DFT results

[DD-RSH-CAM] InP, Pd_In: minimum Pd–P interatomic distance in charge state +1 = 2.33 Å, distance of the Pd atom from the lattice site, charge +1 = 0.18 Å, minimum Pd–P interatomic distance in charge state 0 = 2.36 Å, distance of the Pd atom from the lattice site, charge 0 = 0.08 Å, minimum Pd–P interatomic distance in charge state -1 = 2.37 Å, distance of the Pd atom from the lattice site, charge -1 = 0.10 Å